Simulation summary

r2SCAN+rVV10 run on Fe2BrF5 in P4/nbm, No. 125 finished: volume = 16 Å3/atom
r2SCAN+U run on TiO2-II finished: enthalpy of formation = -3.3 eV/atom [measured: TiO2 (rutile, P42/mnm): formation enthalpy -944 kJ/mol, or -3.261 eV/atom (298 K)]